compound  space group  case  method  mean transverse strain ε_trans [%]
higher manganese silicide Mn4Si7  -  under uniaxial strain of +0.8% in the [001] direction  r²SCAN  -0.152
Ga3In5Se8  P3m1  under uniaxial strain of -1% in the [11-20] direction  r2SCAN+D3(BJ)  0.236
CuRbCs4Sb2  R-3m  under uniaxial strain of +2% in the [1-100] direction  HSE  -0.680
SnInNiPd  P4mm  under uniaxial strain of -3.6% in the [001] direction  r²SCAN  1.520
Al4GaN2P3  I-4m2  under uniaxial strain of -0.5% in the [001] direction  HSE  0.162
α-rhombohedral B  -  under uniaxial strain of -1.6% in the [11-20] direction  HSE  0.209
PdRhAs  P-62m  under uniaxial strain of +2% in the [0001] direction  r²SCAN  -0.634
Al9NiRu2Ti4  P4mm  under uniaxial strain of +1% in the [001] direction  r²SCAN  -0.347